First-principles data

Pd15Sn4Te (P4/mmm) by r2SCAN => formation energy per atom -0.43 eV atom⁻¹
Zr3AsSe3 (No. 214) by r2SCAN => formation energy per atom -1.51 eV atom⁻¹
B8P4Br6 (No. 2) by r2SCAN+rVV10 => formation energy per atom -0.20 eV atom⁻¹
MgNiI4 (P2/m) by r2SCAN+U+rVV10 => formation energy per atom -0.74 eV atom⁻¹
V3Ir5 (Amm2) by r2SCAN => formation energy per atom -0.55 eV atom⁻¹
La2RhAuGa (No. 11) by r2SCAN => formation energy per atom -0.81 eV atom⁻¹
NiSbS (Pmn21) by r2SCAN => formation energy per atom -0.34 eV atom⁻¹
Gd3AlO (No. 221) by r2SCAN => formation energy per atom -1.43 eV atom⁻¹
NaAuP2 (No. 15) by r2SCAN => formation energy per atom -0.40 eV atom⁻¹
NaCa2MnCl8 (No. 10) by r2SCAN+U+rVV10 => formation energy per atom -2.09 eV atom⁻¹
Ti3PtN (No. 221) by r2SCAN => formation energy per atom -1.34 eV atom⁻¹
LiMg2AtO6 (No. 146) by r2SCAN => formation energy per atom -1.62 eV atom⁻¹